Simulation summary

| Crystal | Space group | System | Method | Remark | Result |
|---|---|---|---|---|---|
| surface-hydroxylated m-HfO2(-111) (2.3 OH_t and 2.3 OH_br per nm²) | - | Ti atom (in C9H21O3Ti; bonded to 3 O, and to 2 O of the surface) of the adsorbed product of the step O-H* + Ti(OiPr)4 → O-Ti(OiPr)3* + iPrOH, adsorbate coverage of 0.76 per nm² | HSE06 ΔSCF on r2SCAN+rVV10 geometries | not checked against measurements; the product may have lower forms; less sure for a transition metal in a compound | core-level Ti 2p3/2 binding-energy shift (relative to Ti bonded to 4 O in gaseous Ti(OiPr)4) 0.17 eV |
| otherwise clean silicon (001)-(2×1) surface whose top atomic layer is germanium | - | reaction SiH2Cl* → SiHCl* + H* (decomposition of an adsorbed fragment; the group's H moves to a surface Ge atom that is three or more bonds from its site, and its Si atom bonds to a surface Ge atom that is three or more bonds from its site) at the two atoms of one dimer (Ge-SiH2Cl and Ge-Cl), surface supercell of 2.36 nm² | HSE06-D3(BJ)//r2SCAN+rVV10 | not checked against measurements | best-site reaction energy to the product, among the sites sampled -0.25 eV |
| amorphous In-Ga-Zn oxide (In:Ga:Zn = 1:3:6) | - | O atom (bonded to 1 In, 1 Ga and 1 Zn; 2.53 Å from the defect) at interstitial H (charge -1; as H on metal; nearest metals Ga at 1.6 Å, In at 2.4 Å, Zn at 2.9 Å, Ga at 2.9 Å and Ga at 3.0 Å) | DFT (r2SCAN) | not checked against measurements; a learned potential made the glass; usually not the lowest form at this charge; without the cell's charged background, about 0.2 eV higher per unit of positive charge; with the core hole its sign may differ | initial-state O 1s core-level shift (CLS) from the mean O binding energy in the defect-free film -0.69 eV; initial-state O 1s core-level shift (CLS) from the same atom's binding energy in the pristine structure -0.02 eV |
| HfI4 on the Si(100)-(2×1):Cl surface, one Cl on every dimer atom | - | molecular adsorption, coverage 0.85 nm⁻² | ωB97M-V//r2SCAN+rVV10 | not checked against measurements; at best metastable, as a reacted form is lower in r2SCAN+rVV10 | adsorption energy E_ads (negative = exothermic) -0.52 eV |
| monoclinic (P21/c) HfO2 with Er on 12.5% of the cation sites and compensating vacancies on 3.12% of the O sites | - | stress-free, one quasi-random Hf28Er4O62 cell | hybrid DFT (HSE06) | - | orientationally averaged static dielectric constant, clamped cell 16.7; lowest principal static κ at fixed strain 14.7; intermediate principal value of the clamped static dielectric tensor 17.0; maximum principal value of the clamped static dielectric tensor (constant strain) 18.5 |
| reaction CHFI2(g) + e⁻ → CHFI⁻(g) + I(g) | - | - | ωB97M-V//ωB97X-D3(BJ) | not checked against measurements | reaction threshold energy from thermochemistry at 0 K 0.45 eV |
| HfO2:(Al,Ta) in the polar Pca2₁ phase, on 6.25% and 6.25% of cation sites respectively | - | (001) film, 0% epitaxial strain, one Hf28Al2Ta2O64 SQS supercell | r2SCAN+rVV10 | - | effective coordination number around Al 5.7; average bond length of Al 1.960 Å; effective coordination number around Hf 6.7; average bond length of Hf 2.124 Å; effective coordination number around Ta 6.6; average bond length of Ta 2.037 Å |
| oxygen vacancy near the interface of nitridation-treated SiO2 on the polar surfaces of 4H-SiC | - | 0.4 Å into the amorphous SiO2 from interface 1, the Si face, (0001), of 4H-SiC against nitrided SiO2, total charge 0, reaction: Si-Si + H2O → Si-OH + H-Si | r2SCAN + transition-state theory with a kT/h prefactor | one path at one site in one model; may include a change elsewhere in the stack; an end point may not be fully relaxed; not checked against measurements | common logarithm of the forward rate coefficient in s⁻¹, with zero-point correction, at 125 °C 2.0; common logarithm of the forward rate coefficient in s⁻¹, with zero-point correction, at 400 °C 6.7; base-10 logarithm of the reverse rate constant (s⁻¹) including zero-point energy at 125 °C -11.3; base-10 logarithm of the reverse rate constant (s⁻¹) including zero-point energy at 400 °C -1.2 |
| polar Pca2₁ phase of ZrO2 with 3.12 cat.% Sr and compensating vacancies on 1.56% of O sites | - | (111) film, -2% epitaxial strain, one Zr31SrO63 SQS supercell | DFT (PBEsol) | not checked against measurements | a-axis lattice parameter 5.222 Å; unit-cell edge b 5.021 Å; unit-cell edge c 5.062 Å |
| amorphous Al2O3 with 7.2 OH per nm² | - | reaction [C6H5O]* + MoO2Cl2 → Cl* + [C6H5O]MoO2Cl at a full inhibitor layer of phenol (bound by phenol + OH* → C6H5O* + H2O; 3.6 per nm²), less one molecule per cell,, 1.11 nm² cell, gas at 10 Pa | transition-state theory on optB88-vdW//r2SCAN+rVV10 | not checked against measurements; from a constrained structure, not a true saddle; one patch of a glass that a learned potential made; the slab has a lower form; the top may be a constrained point on the way into the layer; with estimated vibrations | common logarithm of the net per-site reaction rate in s⁻¹ at 250 °C, competition from other reactions ignored -0.8; common logarithm of the net per-site reaction rate in s⁻¹ at 400 °C, competition from other reactions ignored -0.1; common logarithm of the net per-site reaction rate in s⁻¹ at 550 °C, competition from other reactions ignored -0.1 |
| gaseous SiBr2 | - | name: dibromosilylene | binary-encounter-Bethe (BEB) theory on Hartree-Fock orbitals with an ωB97M-V threshold | not checked against measurements | electron-impact TICS at 70 eV 11.1 Å²; electron-impact TICS at 100 eV 10.3 Å²; electron-impact TICS at 200 eV 7.58 Å²; electron-impact TICS at 500 eV 4.19 Å²; electron-impact TICS at 1000 eV 2.48 Å² |
| dissociation of adsorbed AlHI2 into adsorbed AlI2 and H on Mo(110) | - | - | r2SCAN+rVV10//rev-vdW-DF2 | the same calculation in rev-vdW-DF2 missed its lab check; a bond is so stretched that an adsorbate may be little more than its pieces; no saddle, as the path falls straight to the products; a reactant or product has no intact minimum; further bonds break past the saddle | energy barrier of the proposed pathway from the adsorbed reactant 0.18 eV |
| P42/nmc-phase ZrO2 with 6.25% La and 3.12% Si cation substitution, compensated by vacancies on 1.56% of the O sites | - | fully relaxed, single Zr29La2SiO63 SQS | HSE06 on r2SCAN+rVV10 geometries | not checked against measurements | offset of the highest occupied level from that of the polar Pca2_1 phase, aligned at the anions -0.17 eV; conduction band minimum relative to that of the polar Pca21 phase (aligned at the anions) 0.20 eV |
| solid Al(C8H19N2)Cl2 (C8H19N2 has SMILES CN(C)CC[N-]C(C)(C)C) | - | crystal type: molecular, space group: P21, formula units per primitive cell: 2 | rev-vdW-DF2 | - | mean Al–Cl bond distance 2.165 Å; mean Al–N bond distance 1.898 Å; shortest intermolecular chlorine–hydrogen contact distance 2.73 Å; minimum intermolecular H–H distance 2.22 Å; shortest intermolecular carbon–hydrogen contact distance 2.82 Å |
| SiC | P6_3mc | substitutional O on the C site at the Si core of the basal 90° Shockley partial dislocation, 4H polytype, Burgers vector 1/3⟨1-100⟩, line along ⟨11-20⟩, glide plane (0001), core structure: glide set, with the double-period reconstruction, one defect per 12.3 Å of line | DFT (r2SCAN) | this method missed its lab check in Si | dislocation binding energy with the Fermi level at the middle of the band gap, positive if attractive, defect charge +2 in the bulk and 0 at the dislocation core 1.13 eV; segregation energy to the dislocation for charge state +2, sign chosen so that positive means attraction 0.85 eV; segregation energy to the dislocation for charge state +1, sign chosen so that positive means attraction 1.26 eV; segregation energy to the dislocation for charge state 0, sign chosen so that positive means attraction 2.20 eV |
| the gas-phase reaction Ge(OH) → Ge + OH | - | - | r2SCAN-D4//PBE0-D3(BJ) | not checked against measurements | bond dissociation enthalpy, ΔH_298 406.9 kJ/mol |
| gaseous Si(nBu)Cl2 | - | name: butyldichlorosilicon | B2GP-PLYP-D3(BJ)//ωB97X-D3(BJ) | - | adiabatic electron affinity Eea 2.15 eV |
| the gas-phase dissociative electron attachment e⁻ + AlMe2(CF3) → AlMe(CF3) + CH3⁻ | - | - | CCSD(T)//ωB97X-D3(BJ) | not checked against measurements | reaction threshold energy from thermochemistry at 0 K 3.53 eV |
| Pt2Si | I4/mmm | jump of one matrix silicon atom into an adjacent vacant silicon site, jump vector (-0.5, 0.5, -0.5) in fractional coordinates, jump length 4.08 Å | DFT (r2SCAN) | not checked against measurements; the jump passes through an intermediate minimum | activation barrier for the jump 3.88 eV |
| bare Co(0001) | - | surface Co atom (bonded to 9 Co, and to N and F of the adsorbate; 0.3 Å above the adsorbate-free surface's top heavy atom) beside reacted NF3 (split into N (on Co) and 3 × F (on Co)), coverage 1.19 per nm² | r2SCAN ΔSCF on r2SCAN+rVV10 geometries | its lab check passed, but had no case like this; its calibration, in a metal, may not carry over; other products may be lower; about the mean of a spin-split line | Fermi-referenced Co 2p3/2 XPS binding energy calibrated to a single measured peak 778.38 eV |
| gas-phase reaction Ir(MeCp)(CO)2 + H2 → IrH(CO)2 + MeCpH | - | - | r2SCAN-D4//PBE0-D3(BJ) | not checked against measurements | reaction enthalpy ΔHr at T = 298 K 201.2 kJ/mol |
| amorphous InGaZnO4 | - | O atom (bonded to 2 In, 1 Ga and 1 Zn; 3.46 Å from the defect) at interstitial H (charge +1; as a hydroxyl; nearest metals Ga at 2.5 Å, Zn at 2.6 Å, Zn at 2.7 Å, In at 2.7 Å and Zn at 3.1 Å) | DFT (r2SCAN) | not checked against measurements; a learned potential made the glass; without the cell's charged background, about 0.2 eV higher per unit of positive charge; with the core hole its sign may differ | initial-state O 1s core-level shift (CLS) from the mean O binding energy in the defect-free film 0.38 eV; initial-state O 1s core-level shift (CLS) from the same atom's binding energy in the pristine structure 0.12 eV |
| IrOF + F⁻ channel of DEA to gaseous IrOF2 | - | - | r2SCAN-D4//ωB97X-D3(BJ) | not checked against measurements | reaction threshold energy from thermochemistry at 0 K 0.29 eV |
| aqueous-phase Si–N bond cleavage by H2O, aided by F⁻, in the SiN_x model cluster SiF3-NHSiH3 | - | plus 3 explicit H2O, etchant conc. 1 M, proceeding associatively | r2SCAN-D4/SMD//B3LYP-D4 | this method missed its lab check | Gibbs free energy of the reactant complex relative to the separated reactants at 25 °C 13.0 kJ/mol; G(TS1) − G(separated reactants) for Si–F formation at 25 °C 17.9 kJ/mol; G(first intermediate, adduct) − G(separated reactants) at 25 °C -36.2 kJ/mol; ΔG‡(TS2) with respect to the separated reactants for Si–O bond formation at 25 °C -4.3 kJ/mol; Gibbs free energy of the second intermediate (adduct) relative to the separated reactants at 25 °C -11.7 kJ/mol; ΔG(separated reactants → TS3) at 25 °C with 2 H transfers in TS3 -7.0 kJ/mol |